compound & space group & method & volume [Å³/atom] \\
\hline
ordered Mg$_{0.25}$Cd$_{0.5}$Hg$_{0.25}$S$_{0.25}$Se$_{0.75}$ & Pm, monoclinic & SG4 & 26.9 \\